DFT results

Compound & Symmetry & Case & Functional & Remark & E_form [eV] \\
\hline
HfSn2PtS8 & P3m1 & neutral Sn vacancy (site 1 of 2), 36-atom cell, from the pure elements & r²SCAN & doubtful: it includes the strain energy of another functional's geometry & 3.46 \\
Te5Ti3 & P-1, triclinic & neutral v_Te center (site 3 of 5), 32-atom cell, Te-rich & HSE06 & doubtful: it includes the strain energy of another functional's geometry & 2.94 \\
BrCl & Cmcm, orthorhombic & neutral H_i center, 32-atom cell, Br-rich & PET-OMat-S+D3(BJ) (machine-learned potential) & - & -0.03 \\
MgNa2Se4Zr & P2/m, monoclinic & neutral Na_Zr center, 32-atom cell, from the pure elements & BEEF-vdW & doubtful: it includes the strain energy of another functional's geometry & 4.33 \\
In5Sr & P6/mmm, hexagonal & neutral Sr_In center (14-fold site), 36-atom cell, Sr-rich & r²SCAN+rVV10 & doubtful & -1.66 \\
Fr3IrF6 & Fm-3m & neutral Fr vacancy (12-fold site), 40-atom cell, from the pure elements & GGA-PBEsol & - & 2.16 \\
TaSn2 & I4/mcm & neutral Sn-on-Ta antisite, 24-atom cell, Sn-rich & r²SCAN+rVV10 & - & 0.73 \\
Al2RhRu & Fm-3m, cubic & neutral Al_Rh center, 32-atom cell, from the pure elements & HSE06 & doubtful: it includes the strain energy of another functional's geometry & 1.85 \\